the lanthanum copper gold germanide La₂Cu₄AuGe₃ [P4̄m2] was studied in DFT (r2SCAN), where its La 5d PDOS at E_F (states/eV/La atom) equals 0.61, its La 4f PDOS at E_F (states/eV/La atom) equals 0.087, its Cu 3d PDOS at E_F (states/eV/Cu atom) equals 0.12, its Au 5d PDOS at E_F (states/eV/Au atom) equals 0.078, its Ge 4s PDOS at E_F (states/eV/Ge atom) equals 0.023 and its Ge 4p PDOS at E_F (states/eV/Ge atom) equals 0.38.
Within DFT (r2SCAN), Pb₂AgTeO₆ [R3] is found to have an Ag 4d PDOS at E_F (states/eV/Ag atom) of 0.16, a Pb 6s PDOS at E_F (states/eV/Pb atom) of 0.12, a Pb 6p PDOS at E_F (states/eV/Pb atom) of 0.008, a Te 5s PDOS at E_F (states/eV/Te atom) of 0.001, a Te 5p PDOS at E_F (states/eV/Te atom) of 0.002 and an O 2p PDOS at E_F (states/eV/O atom) of 0.11.
Sr3Ce2UAs6 [C2/m] was studied in r2SCAN+rVV10, where its Sr 4d PDOS at E_F (states/eV/Sr atom) equals 0.015, its Ce 5d PDOS at E_F (states/eV/Ce atom) equals 0.012, its Ce 4f PDOS at E_F (states/eV/Ce atom) equals 5.32, its U 6d PDOS at E_F (states/eV/U atom) equals 0.008, its U 5f PDOS at E_F (states/eV/U atom) equals 0.040 and its As 4s PDOS at E_F (states/eV/As atom) equals 0.00.
TaNi₂Ir intermetallic [Cmcm] was studied in DFT (r2SCAN), where its Ta 5d PDOS at E_F (states/eV/Ta atom) equals 0.17, its Ni 3d PDOS at E_F (states/eV/Ni atom) equals 0.30 and its Ir 5d PDOS at E_F (states/eV/Ir atom) equals 0.19.
Within DFT (r2SCAN), Ag4Zn4Al [I4/mmm] is found to have an Ag 4d PDOS at E_F (states/eV/Ag atom) of 0.031, a Zn 3d PDOS at E_F (states/eV/Zn atom) of 0.004 and an Al 3p PDOS at E_F (states/eV/Al atom) of 0.33.
Within DFT (r2SCAN), the scandium zirconium gallium carbide ScZr₂GaC [P4/mmm] is found to have a Sc 3d PDOS at E_F (states/eV/Sc atom) of 0.49, a Zr 4d PDOS at E_F (states/eV/Zr atom) of 0.74, a Ga 4s PDOS at E_F (states/eV/Ga atom) of 0.001, a Ga 4p PDOS at E_F (states/eV/Ga atom) of 0.020 and a C 2p PDOS at E_F (states/eV/C atom) of 0.054.
Within DFT (r2SCAN), the iridium gold antimonide IrAuSb₄ [P2₁/c] is found to have an Ir 5d PDOS at E_F (states/eV/Ir atom) of 0.079, an Au 5d PDOS at E_F (states/eV/Au atom) of 0.030, a Sb 5s PDOS at E_F (states/eV/Sb atom) of 0.014 and a Sb 5p PDOS at E_F (states/eV/Sb atom) of 0.18.
Ba5Ge4 [C2/m] was studied in DFT (r2SCAN), where its Ba 5d PDOS at E_F (states/eV/Ba atom) equals 0.22, its Ge 4s PDOS at E_F (states/eV/Ge atom) equals 0.010 and its Ge 4p PDOS at E_F (states/eV/Ge atom) equals 0.097.
the tantalum manganese boride TaMnB₃ [Cmcm] was studied in DFT (r2SCAN), where its Ta 5d PDOS at E_F (states/eV/Ta atom) equals 0.40, its Mn 3d PDOS at E_F (states/eV/Mn atom) equals 0.68 and its B 2p PDOS at E_F (states/eV/B atom) equals 0.065.
Within r2SCAN+U, Sr3LaMn4O10 [Pm] is found to have a Sr 4d PDOS at E_F (states/eV/Sr atom) of 0.005, a La 5d PDOS at E_F (states/eV/La atom) of 0.006, a La 4f PDOS at E_F (states/eV/La atom) of 0.004, a Mn 3d PDOS at E_F (states/eV/Mn atom) of 0.17 and an O 2p PDOS at E_F (states/eV/O atom) of 0.051.
Within DFT (r2SCAN), Y3NiIr2In3 [P-62m] is found to have an Y 4d PDOS at E_F (states/eV/Y atom) of 0.56, a Ni 3d PDOS at E_F (states/eV/Ni atom) of 0.53, an Ir 5d PDOS at E_F (states/eV/Ir atom) of 0.37, an In 5s PDOS at E_F (states/eV/In atom) of 0.035 and an In 5p PDOS at E_F (states/eV/In atom) of 0.50.
the calcium rhodium arsenide Ca₂Rh₂As [Fdd2] was studied in DFT (r2SCAN), where its Ca 3d PDOS at E_F (states/eV/Ca atom) equals 0.14, its Rh 4d PDOS at E_F (states/eV/Rh atom) equals 0.35, its As 4s PDOS at E_F (states/eV/As atom) equals 0.017 and its As 4p PDOS at E_F (states/eV/As atom) equals 0.29.